DFT results

ordered W0.25Mo0.75S2 in Pmm2, no. 25, (010) biaxial strain, ε = -2% by GFN1-xTB (tight binding) (remark: doubtful: it relaxed to a cell whose proportions differ from the given one's by over 8%) => theoretical E_g (direct) 1.506 eV
ScYO3 in P3m1, no. 156 by GW (G₀W₀@PBE) => theoretical E_g (direct) 5.975 eV
zirconium tetrachloride in P2/c, no. 13 by PBE0@PBE => theoretical E_g (direct) 5.971 eV
ordered Ge0.625Si0.375 in P3m1, no. 156, uniaxial strain ∥ [1-100]: +0.8% by PBE0 (remark: doubtful: the step to a band edge, which was taken from another method's bands, may not hold here) => theoretical E_g (direct) 1.619 eV
ordered Ga0.5Al0.5N in P3m1, no. 156, (10-10) biaxial strain, ε = +1.5% by LDA => theoretical E_g (direct) 2.612 eV
Ga3Al2AsSb4 in Imm2, no. 44, shear strain of +4.5% between the [100] and [001] directions by r2SCAN => theoretical E_g (direct) 0.641 eV
ordered K1.5Li0.5O in Pn-3m, no. 224, at 12 GPa by PBEsol => theoretical E_g (direct) 2.210 eV
lead selenide, freestanding sheet, +1.2% equibiaxial in-plane strain by HSEsol => theoretical E_g (direct) 1.838 eV